Calculated properties

Formula, Symmetry, Theory, Remark, Energy relative to the composition-weighted average of KZnF3 and KMgF3 in their Pm-3m forms [meV/atom]
K2MgZnF6, Fm-3m, MS0, doubtful: it includes the strain energy of another functional's geometry, 1.056